First-principles data

ZnO, oxygen divacancy (VO–VO)
functional: HSE
E(2+/0) - E$_{VBM}$: 1.79 eV
E$_{CBM}$ - E(2+/0): 0.74 eV

Hf$_x$Sc$_{1-x}$Ge$_2$ (x = 0.75) [Cmcm], substitutionally disordered alloy
functional: r²SCAN
V/N: 17.9 Å³/atom

O1-NiO2 [P-3m1], interstitial H
functional: r2SCAN+rVV10 with HSE06 band edges
remark: further charges may be stable
E(+/0) - E$_{VBM}$: 2.08 eV
E$_{CBM}$ - E(+/0): 0.40 eV

orthorhombic In$_2$Se$_3$ [Imm2], Se antisite on the In site (SeIn)
functional: r2SCAN+rVV10 with HSE06 band edges
number of unpaired electrons in the +1 charge state: 0.00
number of unpaired electrons in the 0 charge state: 1
number of unpaired electrons in the -1 charge state: 0.00